Compound & Symmetry & System & Functional & Remark & Result \\
\hline
layer of CHC adsorbed on the silicon/titanium-terminated (131) face of TiSi$_{2}$ in the C54 structure (indexed with a < b < c) & - & 1.11 nm² surface supercell & rev-vdW-DF2 & - & work function (0.9 per nm²) 4.44 eV; mean Bader charge per adsorbate (0.9 per nm²) -2.16 e; work function (1.8 per nm²) 4.48 eV; mean Bader charge per adsorbate (1.8 per nm²) -2.05 e; work function (2.7 per nm²) 4.53 eV; mean Bader charge per adsorbate (2.7 per nm²) -2.21 e \\
reaction in which HO$_{2}$⁻ in water oxidizes the silicon–silicon bond of the Si model cluster SiH(SiH$_{3}$)$_{2}$-SiH$_{3}$ & - & stepwise oxidation mechanism, 3 additional explicit waters, etchant concentration 1 mol/L & PBE0-D3(BJ)/SMD//B3LYP-D4 & this method missed its lab check & Gibbs energy barrier at 25 °C (largest rise from the reactants or any minimum reached first) 37.0 kJ/mol; log10 of the Eyring rate per bond in s⁻¹ (25 °C, 1 mol/L of etchant) 6.3 \\
one oxygen atom replacing a host atom in the outermost atomic plane of the stepped (211) face of iridium & - & oxygen relaxes away from the ideal site & RPBE on rescaled rev-vdW-DF2 geometries & the same calculation in rev-vdW-DF2 missed its lab check on pure metals & substitution energy (O taken from gaseous H2O minus H2, Ir returned to solid Ir) 0.76 eV; segregation energy (from the like site 4.6 Å deep, negative if this site is favored) -3.64 eV \\
hydroxylated ($\bar{1}$11)-oriented monoclinic HfO$_{2}$ surface with 2.3 × 10¹⁴ terminal and 2.3 × 10¹⁴ bridging OH per cm² & - & band of the Hf-Cl stretch of Cl bonded to Hf (one mode per cell) at the reacting site after the step (O)2HfCl2* + H2O → (O)2HfCl(OH)* + HCl (earlier: HfCl4 binds at O-H and loses Cl as HCl, then the grafted group loses Cl as HCl to another O-H), 1.3 nm² supercell & r2SCAN+rVV10 & such values missed their lab check in r2SCAN+rVV10; the product may have lower forms; less sure, as it couples to atoms that were held & harmonic wavenumber 370 cm-1; harmonic wavenumber with D in place of H 371 cm-1 \\
GaS (3 ML, AbbA BccB CaaC stacking) & - & stacking order: bottom → top, anions: uppercase & rev-vdW-DF2 & not checked against measurements & mean electrostatic potential at layer 2's atoms minus layer 1's (from the bottom) -9.6 mV; mean electrostatic potential at layer 3's atoms minus layer 2's (from the bottom) -22.9 mV \\
α-quartz SiO$_{2}$ & P3$_{2}$21 & hydrogen–arsenic defect pair (H$_\text{i}$–As$_\text{Si}$), net magnetization 1 μB (q = -1), 0 μB (q = -2), metastable geometry for q = -2 & HISS & it has rearranged away from the named sites; one charge is never the lowest (negative U); the pair isn't bound at some charges; this method missed its lab check & transition level above valence band (-1/-2) 8.37 eV; transition level below conduction band (-1/-2) 0.61 eV \\
gas-phase reaction SiMe3(acac) → SiMe2(acac) + Me & - & acac: acetylacetonato & a collision-limit estimate on ωB97M(2)//PBE0-D3(BJ) & not checked against measurements & log10 of an upper bound on the high-pressure rate constant in s⁻¹ (200 °C) -3.5; log10 of an upper bound on the high-pressure rate constant in s⁻¹ (300 °C) 0.2; log10 of an upper bound on the high-pressure rate constant in s⁻¹ (400 °C) 2.8 \\
a-InGaZnO$_{4}$ at a low density of 5.24 g/cm³ & - & In atom (with a share of the trapped electrons; neighbours O at 2.16, 2.25, 2.30 and 2.39 Å; nearest metal In at 3.04 Å; 5.12 Å from the defect) at an O vacancy holding one H (charge -1; as H on metal; the missing O was bonded to 1 In, 1 Ga and 1 Zn; nearest metals Ga at 1.8 Å, Zn at 2.1 Å, In at 2.3 Å, Zn at 2.9 Å and Zn at 3.2 Å) & HSE06 ΔSCF on r2SCAN geometries & not checked against measurements; a learned potential made the glass; it may ionize in a larger cell; metals trap two of the electrons, and in HSE06 such forms are almost never as stable as charge +1; without the cell's charged background, about 0.2 eV higher per unit of positive charge & core-level In 3d binding-energy shift (relative to its element's mean in the defect-free film) -0.92 eV \\
Nb at the symmetric Σ17 [001] tilt grain boundary with (530) boundary plane in bcc Mo & - & area per solute atom of 0.87 nm² & r²SCAN & this method missed its lab check & segregation energy from a substitutional site in bulk Mo (negative if bound) (most stable site) -0.21 eV \\
P substituting for Al at the coincidence interface of Al3Sc(111) with O-terminated α-quartz SiO2(0001) & - & substituting for Al 0.8 Å from the interface plane, one solute atom per 0.87 nm², matched at 3:4 surface cells, rotated by 30°, SiO2 strained by 1.7% and 1.7% & r²SCAN & not checked against measurements; an idealized interface, with no sites tried inside the SiO2; the partner has distorted; a lower structure may exist & segregation energy from a substitutional site in bulk Al3Sc (negative if bound) -1.86 eV \\
rutile GeO2 & P42/mnm & interstitial H, charge +1, Cs symmetry, local vibrational mode: the 3rd highest of 4, a bend or wag of H across its bond to O & r²SCAN & - & share of the mode's kinetic energy (on the defect's H) 0.86; share of the mode's kinetic energy (on an O 0.99 Å from the defect's H) 0.09; angle of the motion from the c axis (for the defect's H) 0 degrees \\
amorphous In-Ga-Zn oxide (In:Ga:Zn = 3:1:2) & - & In atom (bonded to 5 O; 3.99 Å from the defect) at interstitial H (charge -1; as a hydroxyl; nearest metals In at 2.7 Å, In at 2.8 Å, In at 2.8 Å, Ga at 2.9 Å and Zn at 3.3 Å) & r²SCAN & not checked against measurements; a learned potential made the glass; it may ionize in a larger cell; metals trap two of the electrons, and in HSE06 such forms are almost never as stable as charge +1; without the cell's charged background, about 0.2 eV higher per unit of positive charge; with the core hole its sign may differ & initial-state In 1s binding-energy shift (relative to its element's mean in the defect-free film) -0.41 eV; initial-state In 1s binding-energy shift (relative to the same atom without the defect) -0.18 eV \\